Simulation summary

A Zn atom (bonded to 4 O at 1.92 to 2.01 Å) in reduced-density amorphous InGaZnO4 (ρ = 5.24 g cm⁻³) (pristine, quenched model 3) was studied in r2SCAN with semicore states (remark: such values missed their lab check; a learned potential made the glass), where its quadrupole coupling C_Q of ⁶⁷Zn equals 39.2 MHz.
A Zn atom (neighbours O at 1.94, 1.94, 2.03, 2.25 and 2.27 Å; nearest metal Zn at 2.94 Å; 2.42 Å from the defect) at interstitial H (charge +1; as a hydroxyl; nearest metals Zn at 2.4 Å, In at 2.5 Å, Zn at 2.6 Å, In at 2.6 Å and In at 2.7 Å) in amorphous In-Zn-O with In:Zn = 1:1 was studied in r2SCAN (remark: such values missed their lab check; a learned potential made the glass), where its quadrupole coupling C_Q of ⁶⁷Zn equals -22.6 MHz and its field-gradient asymmetry η equals 0.78.
A Zn atom (bonded to 4 O; 2.55 Å from the defect) at interstitial H (charge -1; as a hydroxyl; nearest metals In at 2.5 Å, Zn at 2.6 Å, Ga at 2.6 Å, In at 2.6 Å and In at 3.0 Å) in amorphous 2:1:1 indium-gallium-zinc oxide was studied in HSE06 on r2SCAN geometries (remark: such values missed their lab check; a learned potential made the glass; it may ionize in a larger cell; metals trap two of the electrons, and in HSE06 such forms are almost never as stable as charge +1; includes a lasting rearrangement of the glass), where its quadrupole coupling C_Q of ⁶⁷Zn equals -12.4 MHz.
A Zn atom (bonded to 4 O; 2.54 Å from the defect) at an O vacancy (charge +2; the missing O was bonded to 2 In and 2 Zn; nearest metals Zn at 2.1 Å, In at 2.4 Å, In at 2.5 Å, Zn at 2.5 Å and In at 3.2 Å) in amorphous 3:1:2 indium-gallium-zinc oxide was studied in LAK on r2SCAN geometries (remark: such values missed their lab check; a learned potential made the glass), where its quadrupole coupling C_Q of ⁶⁷Zn equals 20.9 MHz.
Within HSE06 on r2SCAN geometries, a Zn atom (neighbours O at 1.93, 1.98, 2.00 and 2.02 Å; nearest metal In at 2.99 Å; 2.81 Å from the defect) at interstitial H (charge +1; as a hydroxyl; nearest metals Zn at 2.6 Å, In at 2.6 Å, In at 2.8 Å, Zn at 2.8 Å and Ga at 3.0 Å) in amorphous 1:1:2 indium-gallium-zinc oxide (remark: such values missed their lab check; a learned potential made the glass) is found to have a quadrupole coupling C_Q of ⁶⁷Zn of 27.6 MHz and a field-gradient asymmetry η of 0.33.
A Zn atom (bonded to 5 O at 1.97 to 2.48 Å) in amorphous 2:1:3 indium-gallium-zinc oxide (pristine, quenched model 2) was studied in LAK on r2SCAN geometries (remark: such values missed their lab check; a learned potential made the glass), where its quadrupole coupling C_Q of ⁶⁷Zn equals 16.6 MHz.
Within HSE06 on r2SCAN geometries, a Zn atom (bonded to 4 O; 3.84 Å from the defect) at an O vacancy holding one H (charge +1; as H on metal; the missing O was bonded to 3 In; nearest metals In at 2.1 Å, In at 2.3 Å, In at 2.6 Å, In at 2.9 Å and In at 3.3 Å) in amorphous In-Ga-Zn oxide (In:Ga:Zn = 5:1:6) (remark: such values missed their lab check; a learned potential made the glass) is found to have a quadrupole coupling C_Q of ⁶⁷Zn of 16.8 MHz.
Within LAK on r2SCAN geometries, a Zn atom (bonded to 5 O at 1.95 to 2.31 Å) in amorphous 2:1:2 indium-gallium-zinc oxide (pristine, quenched model 2) (remark: such values missed their lab check; a learned potential made the glass) is found to have a quadrupole coupling C_Q of ⁶⁷Zn of -20.3 MHz.
A Zn atom (bonded to 4 O; 3.85 Å from the defect) at an O vacancy (charge +2; the missing O was bonded to 1 In and 3 Zn; nearest metals Zn at 2.0 Å, Zn at 2.3 Å, In at 2.6 Å, Zn at 2.7 Å and Zn at 3.3 Å) in amorphous In-Zn-O with In:Zn = 1:3 was studied in r2SCAN (remark: such values missed their lab check; a learned potential made the glass; the sign means little, as η is near 1), where its quadrupole coupling C_Q of ⁶⁷Zn equals 15.4 MHz and its field-gradient asymmetry η equals 0.95.
A Zn atom (bonded to 5 O; to 4 O without the defect; 3.27 Å from the defect) at interstitial H (charge -1; as H on metal; nearest metals Zn at 1.6 Å, In at 2.3 Å, In at 2.5 Å, Zn at 2.8 Å and In at 3.1 Å) in amorphous In-Zn oxide (In:Zn = 1:2) was studied in r2SCAN (remark: such values missed their lab check; a learned potential made the glass; the structure isn't a minimum in HSE06; usually not the lowest form at this charge; includes a lasting rearrangement of the glass), where its quadrupole coupling C_Q of ⁶⁷Zn equals 11.5 MHz and its field-gradient asymmetry η equals 0.79.
Within r2SCAN, a Zn atom (neighbours O at 1.90, 1.94, 2.02, 2.30 and 2.39 Å; nearest metal In at 2.80 Å; 2.41 Å from the defect) at an O vacancy (charge +2; the missing O was bonded to 1 In, 1 Ga and 1 Zn; nearest metals In at 2.4 Å, Zn at 2.4 Å, Ga at 3.2 Å, Ga at 3.3 Å and In at 3.4 Å) in amorphous In-Ga-Zn oxide (In:Ga:Zn = 1:3:2) (remark: such values missed their lab check; a learned potential made the glass; includes a lasting rearrangement of the glass) is found to have a quadrupole coupling C_Q of ⁶⁷Zn of 43.1 MHz and a field-gradient asymmetry η of 0.67.
A Zn atom (bonded to 4 O; 3.80 Å from the defect) at interstitial H (charge -1; as a hydroxyl; nearest metals Zn at 2.4 Å, Zn at 2.4 Å, Zn at 2.4 Å, Ga at 2.9 Å and Zn at 2.9 Å) in amorphous Ga-Zn-O with Ga:Zn = 1:5 was studied in LAK on r2SCAN geometries (remark: such values missed their lab check; a learned potential made the glass; metals trap two of the electrons, and in HSE06 such forms are almost never as stable as charge +1), where its quadrupole coupling C_Q of ⁶⁷Zn equals 19.6 MHz.
Within LAK on r2SCAN geometries, a Zn atom (bonded to 3 O and 1 H; to 4 O without the defect; 1.65 Å from the defect) at interstitial H (charge -1; as H on metal; nearest metals Zn at 1.6 Å, Zn at 1.6 Å, In at 2.7 Å, Zn at 3.1 Å and Zn at 3.2 Å) in amorphous 1:3:6 indium-gallium-zinc oxide (remark: such values missed their lab check; a learned potential made the glass; usually not the lowest form at this charge; includes a lasting rearrangement of the glass) is found to have a quadrupole coupling C_Q of ⁶⁷Zn of -12.8 MHz.